DFT results

La2NiGa6 (Fm-3m); DFT (r2SCAN); density of states within about 0.2 eV of the Fermi level: 0.302 states/eV per atom
MgPtPdAl (F-43m), (110) surface, 13.1 Å film; optB88-vdW (remark: doubtful: it includes the strain energy of another functional's geometry); surface energy: 1.33 J/m²
AlNbO4 (I41md), (100) surface, 9.7 Å film; hybrid DFT (HSE06); electron affinity: 4.94 eV
Gd2CuO4 (Cmce), neutral vacant gadolinium site, 28-atom supercell, elemental reference states; PET-OMat-S (machine-learned potential); formation energy: 12.05 eV